gas-phase dissociation SnH3(NMe2) → SnH2(NMe2) + H / CCSD(T)//ωB97X-D3(BJ) (remark: not checked against measurements) / BDE(0 K): 3.02 eV
the gas-phase dissociation RuClBr2 → RuClBr + Br / PBE0-D3(BJ)//ωB97X-D3(BJ) (remark: not checked against measurements) / BDE(0 K): 2.02 eV
gas-phase Ir(NH₂)₂ fragmentation yielding Ir(NH₂) and NH₂ / ωB97M-V//ωB97X-D3(BJ) (remark: not checked against measurements) / BDE(0 K): 3.60 eV
Si–SiH₃O bond cleavage in gas-phase Si(OSiH₃) / ωB97M-V//ωB97X-D3(BJ) (remark: not checked against measurements) / BDE(0 K): 5.22 eV
gas-phase dissociation SiH3(hmds) → SiH3 + hmds, hmds: bis(trimethylsilyl)amido / ωB97M-V//ωB97X-D3(BJ) (remark: not checked against measurements) / BDE(0 K): 4.63 eV
gas-phase dissociation AlMe2(OSiMe3) → AlMe2 + OSiMe3 / PBE0-D3(BJ)//ωB97X-D3(BJ) (remark: not checked against measurements) / BDE(0 K): 5.60 eV
WS + S channel of gas-phase WS₂ dissociation / PBE0-D3(BJ)//ωB97X-D3(BJ) (remark: not checked against measurements; a ground state's spin is unsure) / BDE(0 K): 5.38 eV
MoO(OH)₂ + O channel of gas-phase MoO₂(OH)₂ dissociation / r²SCAN-D4//ωB97X-D3(BJ) (remark: not checked against measurements; a ground state's spin is unsure) / BDE(0 K): 6.87 eV
gas-phase dissociation Hf(NEtMe) → Hf + NEtMe / CCSD(T)//ωB97X-D3(BJ) (remark: not checked against measurements; an atom's spin-orbit lowering may be too small) / BDE(0 K): 3.99 eV
OsF₂ + O channel of gas-phase OsOF₂ dissociation / CCSD(T)//ωB97X-D3(BJ) (remark: not checked against measurements; some of this molecule's thresholds have a large triples correction) / BDE(0 K): 5.63 eV
gas-phase RuH(CO)₂ fragmentation yielding RuH(CO) and CO / r²SCAN-D4//ωB97X-D3(BJ) (remark: not checked against measurements) / BDE(0 K): 1.89 eV
gas-phase dissociation SnCl3(NMe2) → SnCl2(NMe2) + Cl / PBE0-D3(BJ)//ωB97X-D3(BJ) (remark: not checked against measurements) / BDE(0 K): 3.18 eV